Calculated properties

[DFT-HSE06] Mg2TaPd9 (space group P4/mmm), neutral H interstitial, 24-atom cell, from the pure elements (remark: doubtful: it includes the strain energy of another functional's geometry): E_f = -0.73 eV
[PET-OMat-S (machine-learned potential)] Mg2Pt4AlSi3 (space group P-4m2), neutral platinum-on-silicon antisite defect (8-fold site), 40-atom cell, from the pure elements: E_f = -1.01 eV
[r²SCAN+rVV10] SrScPO (space group Pmc2_1), neutral native oxygen interstitial, 32-atom cell, from the pure elements: E_f = -2.73 eV
[DFT-HSE06] Co9B2Si4 (space group I-42m), neutral Co vacancy (12-fold site), 30-atom cell, from the pure elements (remark: doubtful: it includes the strain energy of another functional's geometry): E_f = 1.84 eV
[DFT-r2SCAN] GaAl5As6 (space group P2), neutral As interstitial, 24-atom cell, from the pure elements: E_f = 3.89 eV
[HSE06+D3(BJ)] ordered WS1.5Te0.5 (space group P2/m), neutral vacant sulfur site (site 2 of 3), 24-atom cell, from the pure elements (remark: doubtful: it includes the strain energy of another functional's geometry): E_f = 4.38 eV
[MS0] Sc5Ni2Bi (space group I4/mcm), neutral native scandium interstitial, 32-atom cell, from the pure elements (remark: doubtful: it includes the strain energy of another functional's geometry): E_f = 2.60 eV
[vdW-DF3-opt2] La2Rh4Ge3Si (space group P-4m2), neutral Ge vacancy (4-fold site), 40-atom cell, from the pure elements (remark: doubtful: it includes the strain energy of another functional's geometry): E_f = 1.59 eV